Simulation summary

We ran optB88-vdW//r2SCAN+rVV10 on an inhibitor layer of aniline (bound by aniline → C6H6N* + H*) on bare TiSi2(001) in the C54 phase (1.57 nm² cell) (remark: r2SCAN+rVV10 missed its lab check on layers' densities and losses; the full layer is bonded otherwise than a lone molecule; the slab has a lower form) and found that its saturated surface coverage, with filling stopped when sites run out or the energy gain per further molecule is more than 1.0 eV below that of the first is 5.1 molecules per nm².

We ran PBE0-D3(BJ) on gaseous TiH3 and found that its dipole moment is 1.04 D, its E_HOMO is -6.74 eV, its theoretical energy difference between the LUMO and the HOMO is 4.25 eV, its zero-point vibrational correction is 39.0 kJ/mol, its entropy at 298 K and standard pressure is 233 J/(mol K) and its harmonic frequency of the strongest IR band is 1670 cm⁻¹.

When the gas-phase dissociative ionization e⁻ + Zn(EtCp)2 → Zn(EtCp)⁺ + EtCp + 2 e⁻ is calculated with ωB97M-V//ωB97X-D3(BJ) (remark: not checked against measurements), the thermochemical reaction threshold ΔE(0 K) is 9.83 eV.

We ran PBEsol ΔSCF on r2SCAN+rVV10 geometries on an O atom (bonded to H and C, and to Mo of the surface) of intact adsorbed acetic acid on bare Mo(110) surface (coverage 0.89 per nm²) (remark: not checked against measurements) and found that its XPS chemical shift of O 1s vs. O bonded to H and C in the free AcOH molecule, corrected by adding the adsorbate-free surface's work function is -1.82 eV.

We ran DFT (r2SCAN) on the Σ5 (110)/(7-10)[001] asymmetric tilt grain boundary in fcc Rh (remark: this method missed its lab check) and found that its grain-boundary energy γGB is 1.605 J/m2 and its Vxs/A is 0.37 Å.

When the gas-phase dissociative ionization e⁻ + SiCp → Si⁺ + Cp + 2 e⁻ is calculated with PBE0-D3(BJ)//ωB97X-D3(BJ) (remark: not checked against measurements), the thermochemical reaction threshold ΔE(0 K) is 11.35 eV.

When the phosphorus–scandium neutral-atom pair in isolation (lowest electronic state found, positive if the Sc end is positive) is calculated with scalar-relativistic r2SCAN, the electric dipole moment at an internuclear distance of 1 Å is 2.21 D, the electric dipole moment at an internuclear distance of 1.1 Å is 2.44 D, the electric dipole moment at an internuclear distance of 1.2 Å is 2.49 D, the electric dipole moment at an internuclear distance of 1.3 Å is -0.85 D, the electric dipole moment at an internuclear distance of 1.4 Å is 0.61 D and the electric dipole moment at an internuclear distance of 1.5 Å is 1.67 D.

We ran rev-vdW-DF2 on Ir(C2H4)/Ir(111) and found that its net charge of the adsorbed species by Bader analysis is 0.10 e, its ΔΦ_ads at an area of 1.03 nm² per adsorbate is -0.76 eV and its highest adsorbate normal-mode frequency (harmonic approximation) is 3102 cm⁻¹.

When an intermediate of the gas-phase ligand exchange Ir(acac)(cod) + BH3 → IrH(cod) + BH2OC(CH3)(CHC(CH3)(O)) (singlet, with both the old and the new bonds; acac: acetylacetonate, cod: 1,5-cyclooctadiene) is calculated with PW6B95-D3(BJ)//ωB97X-D3(BJ) (remark: not checked against measurements), the enthalpy change from the free reactants at 298 K is -94.6 kJ/mol.

When dissociation of adsorbed CHNH into adsorbed CNH and an adsorbed H atom on Al-terminated γ-TiAl(110) is calculated with rev-vdW-DF2, the d(C–H) at the transition state for the bond being cleaved is 1.61 Å, the magnitude of the TS imaginary frequency with the slab atoms held fixed is 795 cm⁻¹, the net adsorbate charge at the transition state from Bader analysis is -2.32 e and the zero-point energy contribution to the forward activation barrier is -0.13 eV.

When the reaction Ru(chd)(CO)2* + H2 → Ru(chd)(CO)2(H2) (which leaves the surface) on amorphous Si3N4 with 4.3 NH2 and 4.3 NH per nm², carrying the product of Ru(chd)(CO)3 → Ru(chd)(CO)2* + CO (1.16 nm² cell, gas at 10 Pa) is calculated with transition-state theory on r2SCAN+rVV10 (remark: not checked against measurements; its edge-sharing tetrahedra may be unusually reactive; one patch of a glass that a learned potential made; the slab has a lower form), the Arrhenius activation energy referenced to the adsorbed state at 250 °C is 0.84 eV, the log10 of the prefactor of the reaction from the adsorbed state in s⁻¹ at 250 °C is 12.4, the common logarithm of the forward reaction rate coefficient (per second, from the adsorbed state) at 250 °C is 4.3, the log10 of the rate constant of the reverse reaction in s⁻¹ at 250 °C is 8.6, the Arrhenius activation energy for product desorption into the gas phase at 250 °C is 0.56 eV and the log₁₀ of the Arrhenius prefactor for desorption of the gaseous reaction product, in s⁻¹, at 250 °C is 17.7.

We ran optB88-vdW//rev-vdW-DF2 on an adlayer of ZrCp on Si-terminated ZrSi2(021) (axes c < a < b) (0.92 nm² cell) (remark: not checked against measurements) and found that its average formation energy per adsorbate at a coverage of 1.1 nm⁻², relative to bulk Zr and gas-phase CH4 and H2 is 2.73 eV, its average formation energy per adsorbate at a coverage of 2.2 nm⁻², relative to bulk Zr and gas-phase CH4 and H2 is 2.92 eV, its average formation energy per adsorbate at a coverage of 3.3 nm⁻², relative to bulk Zr and gas-phase CH4 and H2 is 3.19 eV and its average formation energy per adsorbate at a coverage of 4.4 nm⁻², relative to bulk Zr and gas-phase CH4 and H2 is 3.56 eV.

When a Ga atom (neighbours O at 1.83, 1.85, 1.85 and 1.92 Å; nearest metal Zn at 3.05 Å; 3.78 Å from the defect) at an O vacancy (charge +2; the missing O was bonded to 2 In, 1 Ga and 1 Zn; nearest metals Ga at 2.1 Å, In at 2.4 Å, Zn at 2.6 Å, In at 2.8 Å and Zn at 3.2 Å) in InGaZnO4 in the amorphous phase is calculated with HSE06 on r2SCAN geometries (remark: such values missed their lab check; a learned potential made the glass; includes a lasting rearrangement of the glass), the gallium-71 quadrupolar coupling C_Q is 13.3 MHz and the quadrupolar asymmetry parameter ηQ is 0.45.

We ran r2SCAN+rVV10 on a Si atom (bonded to N and 3 C) of intact adsorbed SiMe3(NMe2) on hydroxyl-covered monoclinic ZrO2(-111) with a bridging OH density of 4.5 × 10¹⁴ cm⁻² (coverage 0.75 per nm²) (remark: a bond of the surface opens) and found that its Si-N bond distance is 1.80 Å, its shortest Si–C bond length is 1.87 Å, its max. Si-C bond distance is 1.88 Å and its height z (z = 0 at the top heavy atom of the adsorbate-free surface) is 2.2 Å.

When the initial uptake of bis(ethylcyclopentadienyl)ruthenium after the inhibitor trimethoxy(phenyl)silane (100 Pa; a layer with a one-molecule gap in each cell wherever it stays) on bare TiN(100) versus amorphous Si3N4 with 4.3 NH2 and 4.3 NH per nm² (precursor at 10 Pa) is calculated with transition-state theory on r2SCAN+rVV10 (no better than guessing on published processes) (remark: this method missed its lab check on sticking probabilities; first steps on ideal surfaces, not a film's selectivity; one patch of a glass that a learned potential made; the slab has a lower form; this approach missed its lab check on selectivity; uptake on Si3N4 is rough; uptake on TiN(100) is rough), the log₁₀ of the uptake selectivity ratio, TiN(100) over Si3N4, at 150 °C is 22.3 and the log₁₀ of the uptake selectivity ratio, TiN(100) over Si3N4, at 250 °C is 18.1.

When the ligand transfer O* + SO2Cl2 → O-SO2Cl* + Cl*, which hands Cl to a top Zn atom (originally bonded to 3 O) on clean w-ZnO(10-10) (1.34 nm² cell) is calculated with transition-state theory on r2SCAN+rVV10 (remark: not checked against measurements), the log10 r (r in s⁻¹ per free site) from the gas phase at 1 Torr, 150 °C is 4.4, the log10 r (r in s⁻¹ per free site) from the gas phase at 1 Torr, 250 °C is 3.7, the log10 r (r in s⁻¹ per free site) from the gas phase at 1 Torr, 350 °C is 3.2, the log10 of the first-order rate constant in s⁻¹ for reaction of the adsorbed reactant at 150 °C is 7.1, the log10 of the first-order rate constant in s⁻¹ for reaction of the adsorbed reactant at 250 °C is 8.0 and the log10 of the first-order rate constant in s⁻¹ for reaction of the adsorbed reactant at 350 °C is 8.7.

We ran r2SCAN+rVV10 on a surface Hf atom (bonded to 6 O, and to Cl of the adsorbate; 1.3 Å below the adsorbate-free surface's top heavy atom; one of 4 alike) beside reacted SiCl4 (split into Cl3Si (on Hf and O) and Cl (on Hf)) on bare monoclinic HfO2(-111) (coverage 0.76 per nm²) (remark: other products may be lower) and found that its shortest Hf–O bond length is 2.05 Å, its max. Hf-O bond distance is 2.20 Å and its r(Hf_surf–Cl_ads) is 2.60 Å.

When a Zn atom (bonded to 4 O; 3.14 Å from the defect) at an O vacancy (charge +2; the missing O was bonded to 2 Ga and 2 Zn; nearest metals Zn at 2.4 Å, Ga at 2.4 Å, Zn at 2.5 Å, Ga at 3.0 Å and Zn at 3.1 Å) in amorphous 1:3:6 indium-gallium-zinc oxide is calculated with DFT (r2SCAN) (remark: such values missed their lab check; a learned potential made the glass), the ⁶⁷Zn quadrupole coupling C_Q (eQV_zz/h) is -23.9 MHz and the quadrupolar asymmetry parameter ηQ is 0.68.

We ran RPBE on a Pt monomer on Co(0001) (remark: the same calculation in r2SCAN+rVV10 missed its lab check on metal adatoms) and found that its adsorption energy relative to the free atom (negative = bound) is -4.396 eV.

When an iron substitutional on aluminum in sapphire (aluminum(III) oxide) (neutral, 5 unpaired electrons, averaged over directions) is calculated with PBEsol (partly with r2SCAN force constants) + T-matrix and Boltzmann transport (remark: the same calculation in r2SCAN missed its lab check; leaves out scattering by the defect's spin or reorientation), the defect density threshold for 10% suppression of κph at T = 300 K is 6.8e+19 cm⁻³.

When the gas-phase ion-pair formation e⁻ + IrMeCl → IrCl⁻ + CH3⁺ + e⁻ is calculated with B2GP-PLYP-D3(BJ)//ωB97X-D3(BJ) (remark: not checked against measurements; a ground state's spin is unsure), the thermochemical reaction threshold ΔE(0 K) is 10.58 eV.

We ran r2SCAN+rVV10 on the etch step Cl2(g) → Cl (on 1 O and 2 Sr) + Cl (on 2 Sr) (Cl2 breaking its Cl-Cl bond) on pristine tetragonal SrTiO3(001) with SrO termination (1.21 nm² cell) and found that its zero-point energy correction to the reaction energy, from separated reactants to product is 0.03 eV.

When a carbon substitutional on niobium in trigonal lithium metaniobate (with the pure elements as reservoirs) is calculated with hybrid DFT (HSE06) (remark: a hybrid suits this metal reservoir poorly; not checked against measurements), the midgap formation energy is 6.65 eV, the q minimizing the formation energy E_f(q) at EF = Eg/2 above the VBM is -1 e, the formation energy (charge +3, Fermi level at VBM) is 2.68 eV and the formation energy (charge -1, Fermi level at VBM) is 9.26 eV.

We ran RPBE//rev-vdW-DF2 on CH3O(ads) on hex. MoSi2(10-11) (Si-term.) (remark: the same calculation in rev-vdW-DF2 missed its lab check) and found that its formation energy taking CH4(g), H2O(g) and H2(g) as reference states is 0.63 eV.